First-principles data

LDA gives BiScO3 (bismuth scandate) in P3m1 a mean electronic dielectric constant ε∞ of 6.989.
r2SCAN predicts that Ni3O4 in Fd-3m has a density of states N(E) averaged over approximately EF ± 0.4 eV of 0.600 states/eV per atom.
PBE+U gives Cu3CrF7 in C2/c a magnetization M of 0.00 μB/atom.
HSE06@PBE gives ordered In0.125Ga0.75Al0.125N in P-42m (+2.4% (001) biaxial strain, out-of-plane dimension fixed) a calculated direct band gap of 2.221 eV.
PBE+D3(BJ) gives CdI2-type tin diselenide (-3% strain applied along the [1-100] axis) a unit-cell edge length a of 3.762 Å, a c-axis length of 6.078 Å, a density of 6.053 g/cm3, an avg. NN distance rNN of 2.698 Å, a minimum first-shell distance around Sn of 2.698 Å and a first-shell Sn bond distance (max.) of 2.731 Å. As measured, unstrained SnSe2 (CdI2 type (C6), P-3m1) has a = 3.811 Å. As measured, unstrained SnSe2 (trigonal, P-3m1) has a density of 6.01 g/cm³.
PBEsol predicts that MgSn2O5 in Cmcm has an average volume per atom of 13.1 Å³ per atom.
PET-OMat-S (machine-learned potential) gives ordered Ga0.75Al0.25P in Pmm2 (-3% strain applied along the [001] axis) a total energy per atom referenced to zero strain of 5.103 meV per atom and a uniaxial stress (tension positive) of -2.494 GPa.
SCAN gives MgS in F-43m a relative energy (rocksalt phase = 0) of 25.59 meV per atom.